DFT results

r²SCAN run on In7Te10 (R32) finished: no = 2.865, refractive index for light polarized along the c axis = 2.976
r²SCAN run on ZnLi2GeS4 (Pc) finished: n (E ∥ z) = 2.107, refractive index for light polarized along the b axis = 2.155, refractive index na (E ∥ a) = 2.156
r²SCAN and r²SCAN+rVV10 run on cinnabar-type HgSe (P3221) finished: no = 3.049, refractive index for light polarized along the c axis = 3.430; vs observed: HgSe (F-43m): refractive index = 3.46 (at 589 nm)
r²SCAN run on MgCu2SiSe4 (I-42m) finished: no = 2.636, refractive index for light polarized along the c axis = 2.771
r²SCAN run on Ga2Cu2SeS3 (C2) finished: refractive index with the optical electric field at polar angle 71° from the z-axis and azimuthal angle 180° from the x-axis = 2.790, refractive index for light polarized along the b axis = 2.805, refractive index with the optical electric field at polar angle 19° from the z-axis and azimuthal angle 0° from the x-axis = 2.817
r²SCAN run on GeNb2O6 (R3) finished: no = 2.294, refractive index for light polarized along the c axis = 2.258
r²SCAN run on Cd3HgTe4 (P-4m2) finished: no = 2.970, refractive index for light polarized along the c axis = 2.938
r²SCAN and r²SCAN+rVV10 run on Bi2Ba4O (I4mm) finished: no = 3.007, refractive index for light polarized along the c axis = 2.902
r²SCAN run on Lu4Ba3O9 (R32) finished: no = 1.992, refractive index for light polarized along the c axis = 2.035
r²SCAN and r²SCAN+rVV10 run on Mg2CdTeSe2 (Cmc21) finished: refractive index na (E ∥ a) = 2.266, refractive index for light polarized along the b axis = 2.260, refractive index for light polarized along the c axis = 2.288
r²SCAN run on Ti3TeO8 (P1) finished: refractive index with the optical electric field at polar angle 78° from the z-axis and azimuthal angle −59° from the x-axis = 1.777, refractive index with the optical electric field at polar angle 33° from the z-axis and azimuthal angle −168° from the x-axis = 1.848, refractive index with the optical electric field at polar angle 60° from the z-axis and azimuthal angle 38° from the x-axis = 1.998
r²SCAN run on NbTaBaS6 (P3) finished: no = 3.089, refractive index for light polarized along the c axis = 2.447